DFT results

## HOAc on an otherwise adsorbate-free Ta(110) facet, coverage 0.81 per nm², intact
rev-vdW-DF2 results
remark: the same calculation in r2SCAN+rVV10 missed its lab check; at best metastable, as a reacted form is lower in r2SCAN+rVV10
adsorption energy (negative if bound): -2.23 eV

## HfF$_{4}$ adsorbed on the β-Si$_{3}$N$_{4}$(0001) surface bearing 6.0 F and 6.0 NH groups per nm², coverage 0.67 per nm², intact
rev-vdW-DF2//r2SCAN+rVV10 results
remark: not checked against measurements
adsorption energy (negative if bound): -0.56 eV

## adsorbed SiCl$_{3}$F on the Ni-terminated (100) surface of δ-Ni$_{2}$Si (axis convention b < a < c)
RPBE//rev-vdW-DF2 results
remark: the same calculation in rev-vdW-DF2 missed its lab check
adsorption energy (negative if bound): 0.12 eV
formation energy (against HF(g), SiH4(g), HCl(g) and H2(g)): -3.09 eV

## AlMe2Cl adsorbed on bare tetragonal SrTiO3(001), TiO2-ended, coverage 0.83 per nm², intact
HSE06-D3//r2SCAN+rVV10 results
remark: not checked against measurements; partly dissociated, with a bond stretched by over 18%; the real surface's reconstruction is left out; counts from the monomer, though the vapour can be largely dimers; at best metastable, as a reacted form is lower in r2SCAN+rVV10
adsorption energy (negative if bound): -3.14 eV

## surface species Al(C$_{2}$H$_{5}$)$_{2}$(pentane-2,4-dionato) on aluminum/cobalt-terminated CoAl(110), acac: acetylacetonate
r2SCAN+rVV10//rev-vdW-DF2 results
remark: the same calculation in rev-vdW-DF2 missed its lab check; the program warned about an electronic state; the slab's lower magnetic state isn't used
adsorption energy (negative if bound): -2.20 eV
formation energy (against Al(s), CH4(g), H2O(g) and H2(g)): 4.95 eV

## atomic N adsorbed on the clean TiN(100) surface, coverage 0.86 per nm²
RPA@PBEsol//r2SCAN+rVV10 results
remark: not checked against measurements; the program warned about an electronic state; a bond of the surface opens
adsorption energy (negative if bound): -3.47 eV

## adsorbed CH$_{4}$ on a-Si$_{2}$N$_{2}$O with coverages of 1.7 nm⁻² NH$_{2}$, 3.4 nm⁻² OH and 3.4 nm⁻² NH, coverage 0.85 per nm², intact
r2SCAN+rVV10 results
remark: not checked against measurements; one small patch, and a learned potential made the glass; the surface is metastable, as it has a lower form
adsorption energy (negative if bound): -0.20 eV

## Ta(NtBu)(NEt2)3 adsorbed on bare W(110), coverage 0.67 per nm², intact
rev-vdW-DF2 results
remark: the same calculation in r2SCAN+rVV10 missed its lab check
adsorption energy (negative if bound): -2.61 eV

## HfCp2Me2 adsorbed on amorphous Al2O3 with 7.2 OH per nm², coverage 0.90 per nm², intact
r2SCAN+rVV10 results
remark: not checked against measurements; one small patch, and a learned potential made the glass; the surface is metastable, as it has a lower form
adsorption energy (negative if bound): -1.02 eV

## CoCp2 adsorbed on fluorinated wurtzite ZnO(10-10), with 11.9 F per nm², coverage 0.75 per nm², intact
RPBE-D3//r2SCAN+rVV10 results
remark: not checked against measurements; a self-trapped state could be lower; the gap nearly closes, so it's sensitive to the cell and method; the surface is metastable, as it has a lower form
adsorption energy (negative if bound): -2.13 eV

## BMe3 adsorbed on Ir(111), with a quarter layer of O in fcc hollows (2×2), coverage 0.98 per nm², intact
r2SCAN+rVV10 results
remark: not checked against measurements
adsorption energy (negative if bound): -0.68 eV

## ZnEt2 adsorbed on hydroxylated monoclinic HfO2(-111), with 2.3 terminal OH and 2.3 bridging OH per nm², coverage 0.76 per nm², intact
r2SCAN+rVV10 results
remark: not checked against measurements
adsorption energy (negative if bound): -1.60 eV

## C$_{2}$H$_{6}$/Cu(111) adsorption system
r2SCAN+rVV10//rev-vdW-DF2 results
remark: the same calculation in rev-vdW-DF2 missed its lab check
adsorption energy (negative if bound): -0.28 eV
formation energy (against CH4(g) and H2(g)): 0.53 eV

## SiH$_{2}$I$_{2}$ adsorbed on H-terminated Si(100)-(2×1) with one H per dimer atom, coverage 0.85 per nm², intact
ωB97M-V//r2SCAN+rVV10 results
remark: not checked against measurements
adsorption energy (negative if bound): -0.50 eV

## BF3 adsorbed on amorphous SiO2 with 4.1 Si-CH3 per nm², coverage 0.69 per nm², intact
ωB97M-V//r2SCAN+rVV10 results
remark: not checked against measurements; one small patch, and a learned potential made the glass; at best metastable, as a reacted form is lower in r2SCAN+rVV10
adsorption energy (negative if bound): -0.43 eV

## EtOH adsorbed on fluorinated bixbyite Y2O3(111), with 3.1 bridging F per nm², coverage 0.52 per nm², intact
r2SCAN+rVV10 results
remark: not checked against measurements
adsorption energy (negative if bound): -1.26 eV